First-principles data

Zr2AuAl (space group I4/mmm)
functional: r²SCAN
quadrupole coupling size (Au): 84.0 MHz
highest NQR line (Au): 42.0 MHz

CuAu$_2$Zn (space group P4/mmm)
functional: r²SCAN
quadrupole coupling size (Au): 40.0 MHz
highest NQR line (Au): 20.0 MHz